Computed values

| formula | case | theory | remark | lower limit of log10(uptake rate on TiN(100) / uptake rate on SiO₂) at 550 °C | upper estimate of the log10 relative uptake rate, TiN (100) versus SiO₂, at 550 °C |
|---|---|---|---|---|---|
| bare TiN(100) versus amorphous SiO₂ with 4.1 OH per nm² | initial uptake of WF6 after the inhibitor acetylacetone (enol) (100 Pa; a full layer wherever it stays), precursor partial pressure 10 Pa | transition-state theory on rev-vdW-DF2//r2SCAN+rVV10 (no better than guessing on published processes) | this method missed its lab check on sticking probabilities; first steps on ideal surfaces, not a film's selectivity; one patch of a glass that a learned potential made; the limits are for a further step that takes 1 s or no time; the slab has a lower form; this approach missed its lab check on selectivity; uptake on TiN(100) may be too high | -9.1 | -7.7 |